Simulation summary

| Compound | Symmetry | Case | Functional | Isotropic ¹³C hyperfine coupling a [MHz] | Axial ¹³C hyperfine coupling b (A∥ = a + 2b) [MHz] | Net spin on the atom (in its Voronoi cell) [electrons] |
|---|---|---|---|---|---|---|
| 4H-SiC | P63mc | interstitial C next to interstitial O, 4H polytype, charge +1, spin 1/2, about Cs symmetry, nucleus: C with 4 Si at 1.79 to 1.91 Å, 2.85 Å from the atom with the most spin, mean of 2 alike | PBEsol on HSE06 geometries | 25.0 | 3.13 | 0.031 |